[LAK on r2SCAN geometries] amorphous Ga-Zn-O with Ga:Zn = 1:5, metal with the most spin at an O vacancy holding one H (charge 0; with one electron trapped on metals) (remark: not checked against measurements; a learned potential made the glass; the isotropic part lacks core polarization; such forms are almost never the stable ones; most sites may ionize in a larger cell): isotropic ⁶⁷Zn hyperfine coupling (mean over 5 sites where that is Zn) = 397 MHz, isotropic ⁶⁷Zn hyperfine coupling (lowest of 5 sites where that is Zn) = 342 MHz, isotropic ⁶⁷Zn hyperfine coupling (highest of 5 sites where that is Zn) = 532 MHz, scatter (1σ) of the isotropic ⁶⁷Zn hyperfine coupling (over 5 sites where that is Zn) = 78 MHz
[r2SCAN] amorphous mixed oxide of indium, gallium and zinc in the atomic proportions 1:1:4, In atom (bonded to 5 O; 3.19 Å from the defect) at an O vacancy holding two H (charge +2; as one H on metal and a hydroxyl; the missing O was bonded to 1 Ga and 2 Zn; nearest metals Ga at 1.8 Å, Zn at 1.9 Å, Zn at 2.9 Å, Ga at 3.3 Å and Zn at 3.4 Å) (remark: not checked against measurements; a learned potential made the glass; without the cell's charged background, about 0.2 eV higher per unit of positive charge; with the core hole its sign may differ): In 1s binding energy shift in the initial-state approximation, relative to the In mean in the pristine film = 0.21 eV, initial-state ΔBE(In 1s) vs. the same atom without the defect = 0.22 eV
[rev-vdW-DF2//r2SCAN+rVV10] atomic F adsorbed on fluorinated anatase TiO2(001), with 4.7 terminal F per nm², 0.78/nm² coverage (remark: not checked against measurements; distant slab atoms move, so it may depend on the cell's size; the real surface's reconstruction is left out): E_ads (negative for stable adsorption) = -2.11 eV, adsorption energy with respect to 1/2 F2(g) = -0.93 eV
[r2SCAN on HSE06 geometries] diamond cubic Si (Fd-3m), B on Si's site next to a vacancy of Si, charge -1, spin 1, about C3v symmetry, nucleus: B with 3 Si at 2.04 Å, part of the defect, 4.16 Å from the atom with the most spin (remark: in a test radical the isotropic part was over 25% off the all-electron value): a_iso(¹¹B) = -0.37 MHz, ¹¹B anisotropic hyperfine constant b (A∥ = a + 2b) = -0.34 MHz
[detailed balance with unit sticking on RPBE//rev-vdW-DF2] C2H4 adsorbed on Si-terminated PtSi(011) (axes b < a < c) (remark: the same calculation in rev-vdW-DF2 missed its lab check on binding energies): log10 of the desorption rate constant in s⁻¹ at 200 °C = 3.8, log10 of the desorption rate constant in s⁻¹ at 300 °C = 6.1, log10 of the desorption rate constant in s⁻¹ at 400 °C = 7.7
[DD-PBE0] peroxide defect (q = +2) formed by hole self-trapping in amorphous In-Ga oxide with In:Ga = 2:1, on atoms within a few Å of an O site at the top of the valence band, originally bonded to In at 2.14 Å, In at 2.19 Å, In at 2.20 Å, In at 2.27 Å, Fermi level at the conduction band minimum, against the perfect film (remark: a learned potential made the glass; not checked against measurements, and a related check on crystals missed; one site in one model): energy of formation for charge state +2 = 2.96 eV
[r2SCAN] InGaZnO4 (amorphous, low density, 5.53 g/cm³), O atom (bonded to 2 In and 1 Ga; 3.96 Å from the defect) at an O vacancy (charge 0; the missing O was bonded to 2 In and 2 Zn; nearest metals In at 1.6 Å, In at 1.9 Å, Zn at 2.4 Å, Zn at 3.1 Å and Ga at 3.6 Å) (remark: such values missed their lab check; a learned potential made the glass): NQCC C_Q for ¹⁷O = 6.05 MHz, EFG asymmetry parameter η = 0.47
[transition-state theory on r2SCAN+rVV10] amorphous Al2O3 surface bearing 7.2 OH groups per nm², reaction [C6H5O]* + MoO2Cl2 → Cl* + [C6H5O]MoO2Cl at a full inhibitor layer of phenol (bound by phenol + OH* → C6H5O* + H2O; 3.6 per nm²), less one molecule per cell,, 1.11 nm² surface unit cell, gas-phase pressure of 10 Pa (remark: not checked against measurements; from a constrained structure, not a true saddle; one patch of a glass that a learned potential made; the slab has a lower form; the top may be a constrained point on the way into the layer; with estimated vibrations): log10 of the site-normalized net reaction rate in s⁻¹ at 250 °C, with competing channels neglected = -0.9, log10 of the site-normalized net reaction rate in s⁻¹ at 400 °C, with competing channels neglected = -0.8, log10 of the site-normalized net reaction rate in s⁻¹ at 550 °C, with competing channels neglected = -0.8
[r2SCAN] wurtzite AlN, carbon interstitial (C_{i}), Cs-symmetric defect, net charge 0 (remark: the ground state's spin is unsure): C–N bond length at the defect = 1.311 angstrom, net integrated spin magnetization = 2 μB
[r2SCAN] NbN (Fm-3m), [110] tensile deformation with full transverse and shear relaxation (remark: in r2SCAN the structure is unstable, or nearly so, even before it's strained): true tensile stress σ at ε = 7.2% = 12.1 GPa, true tensile stress σ at ε = 7.5% = 11.5 GPa
[r2SCAN+rVV10] Ni(EtCp)2 adsorbed on α-cristobalite SiO2(101) with 4.9 single silanols per nm², adsorbed as the whole molecule, 0.61 per square nanometre: Q_Bader(adsorbate), net = 0.05 e, vacuum energy level shift on adsorption = -0.30 eV, absolute Hirshfeld spin moment of the adsorbate = 1.98 μB
[r2SCAN+rVV10//rev-vdW-DF2] Ti(NH)F4* + H* → Ti(NH)F3* + HF* on TiN(100) (N/Ti termination) (remark: the same calculation in rev-vdW-DF2 missed its lab check; a reactant or product has no intact minimum): activation barrier from reactants adsorbed at infinite separation = 1.70 eV
[ωB97M-V//ωB97X-D3(BJ)] gaseous MoS3, name: molybdenum trisulfide: contribution of sulfur 3p atomic orbitals to the molecular orbital that loses an electron on vertical ionization = 100 %, root-mean-square orbital radius r_rms of the electron removed by vertical ionization = 2.3 angstrom
[r2SCAN+rVV10] 2-atom Ru cluster on Ru(0001), with a quarter layer of O in hcp hollows (2×2), most stable structure found, including reactions with the surface (remark: this method missed its lab check; it reacts with the surface, and a lower structure may well be missing; the slab's magnetism may be an artefact): binding energy per atom relative to isolated adatoms (positive = bound) = 0.86 eV, E_f/atom, referenced to the bulk metal = 1.55 eV, Eb = (E_slab + n E_atom − E_cluster/slab)/n = 5.12 eV
[HSE06 ΔSCF] SiO2 on the polar faces of 4H-SiC, C atom (bonded to 1 C at 1.73 Å and 4 Si at 1.88 to 1.92 Å; 2.7 Å from the defect's centre; 1.4 Å into the 4H-SiC from the interface at the Si face (0001) of 4H-SiC) at interstitial H (charge +1; 0.6 Å into the amorphous SiO2 from the interface at the Si face (0001) of 4H-SiC) in a stack (remark: atoms' shifts narrowly missed their lab check; one small model of the interface): ΔBE(C 1s) vs. the interior average of defect-free 4H-SiC = 1.50 eV
[RPBE on rescaled r2SCAN geometries] Mo (Im-3m), free-standing [100] nanowire (d = 0.62 nm), 6 atoms/cell (remark: this method missed its lab check on elements' work functions): work function Φ = 3.50 eV